DFT results

SrYAgTe2S [Cmcm]
functional: r²SCAN+rVV10
gap slope with pressure: -57.7 meV/GPa
calculated gap slope with log volume: 2.85 eV
calculated least direct gap slope with log volume: 2.10 eV
hydrostatic bulk modulus: 49.3 GPa

InCa4Si3 [Pmm2, no. 25]
functional: DFT (r2SCAN)
colour CIELAB (L*): 70
colour CIELAB (a*): -2
colour CIELAB (b*): -5
colour CIELAB (C*): 5